Sc₂Ti₂CdSb in I4mm by BLYP => DOS near EF (about ±0.2 eV) 1.628 states/eV per atom, spin polarisation in the vicinity of the Fermi level -4.63 %, highest spin magnetic moment among all atomic sites 0.485 Bohr magnetons
CaRhPdGe2 in I-4m2 by r2SCAN meta-GGA => DOS near EF (about ±0.2 eV) 0.530 states/eV per atom, Voigt–Reuss–Hill shear modulus 42.66 GPa, E_Hill 112.7 GPa, C11 153.4 GPa, C12 63.93 GPa, C13 87.46 GPa
Mn₈C in Fm-3m by DFT (PBEsol) (remark: doubtful) => DOS near EF (about ±0.2 eV) 1.017 states/eV per atom, spin polarisation in the vicinity of the Fermi level -16.11 %, Voigt–Reuss–Hill shear modulus 112.5 GPa, E_Hill 286.6 GPa, C11 293.4 GPa, C12 169.8 GPa
CoPd5 in R32 by r2SCAN meta-GGA => DOS near EF (about ±0.2 eV) 1.076 states/eV per atom, spin polarisation in the vicinity of the Fermi level -62.19 %, highest spin magnetic moment among all atomic sites 2.377 Bohr magnetons